Calculated properties

Crystal, Symmetry, Theory, Remark, Heat of formation [eV atom⁻¹], measured
Ta2MoO8, Cmm2, DFT-PBEsol, -, -2.57, -
gamma-dicalcium silicate, -, DFT-r2SCAN, -, -3.35, formation enthalpy -2317.9 kJ/mol (gamma)
titanium manganese cadmium carbide Ti2MnCdC, "P4/mmm, No. 123", SevenNet-l3i5 (machine-learned potential), -, -0.29, -
C14H26NiO6, "P-1, No. 2", DFT-r2SCAN, doubtful: it includes the strain energy of another functional's geometry, -0.41, -
titanium zinc nitride Ti3ZnN2, "P63/mmc, No. 194", DFT-PBEsol, -, -1.39, -
calcium lanthanum oxide CaLa2O4, "Fd-3m, No. 227", TPSS, doubtful: it includes the strain energy of another functional's geometry, -3.21, -
iridium boride Ir4B, "R-3m, No. 166", PET-OMAD-S (machine-learned potential), -, 0.03, -
SrCu2SbF8, "P-1, No. 2", TM, doubtful: it includes the strain energy of another functional's geometry, -2.33, -
strontium lead arsenide SrPb2As2, "P-3m1, No. 164", DFT-r2SCAN, -, -0.51, -
hafnium nickel gallium nitride Hf4NiGaN2, "P-6m2, No. 187", DFT-PBEsol, -, -1.14, -
scandium lithium silicide Sc3Li4Si4, "Immm, No. 71", DFT-PBEsol, -, -0.49, -
NiAgBr6, C2/m, optB88-vdW, -, -0.68, -
Ba3CaTe2Se2, Imm2, DFT-r2SCAN, -, -2.15, -
C6H4BClF3AsO2, C2/c, r2SCAN+D3(BJ), -, -0.74, -
lithium lutetium nickel silicide LiLuNiSi, "F-43m, No. 216", DFT-r2SCAN, -, -0.58, -
ordered Mg0.5Cd0.5Cl, "P63/mmc, No. 194", vdW-DF-C09, -, -1.47, -
Zn3In3Si2TaO14, P321, r2SCAN+rVV10, doubtful: it includes the strain energy of another functional's geometry, -2.23, -
B4N2PAs, P3m1, RPA@r2SCAN, -, -0.09, -
scandium cobalt lead germanide Sc3CoPb3Ge2, "P-62m, No. 189", DFT-HSE06, -, -0.27, -
MgAl2Se2Te2, "C2, No. 5", PET-MAD-S 1.6 (machine-learned potential), -, -0.94, -
intermetallic MnCo2Pb, "Fm-3m, No. 225", rSCAN, -, 0.15, -
lanthanum scandium copper oxide LaScCu2O4, "P-3m1, No. 164", SevenNet-l3i5 (machine-learned potential), -, -2.25, -
intermetallic V7Ir, "I4/mmm, No. 139", DFT-HSE06, -, -0.36, -
CuGe2O5, "P-1, No. 2", BLYP+D3(BJ), doubtful: it includes the strain energy of another functional's geometry, -1.24, -